First-principles data

1. monoclinic HfO2, complex of substitutional indium on the hafnium site and substitutional zirconium on the hafnium site, charge +1, spin 1, about C1 symmetry, nucleus: Zr with 7 O at 2.04 to 2.22 Å, part of the defect, 2.15 Å from the atom with the most spin: PBEsol on HSE06 geometries (remark: the sign means little, as η is near 1) C_Q(⁹¹Zr) -6.20 MHz